[DFT (PBEsol)] NaAgO2(100) surface (space group #12), 8.4 Å thick: average nearest-neighbour interatomic distance = 2.091 Å, z_max − z_min of the slab's atomic positions = 6.157 Å, closest atom–atom distance = 1.996 Å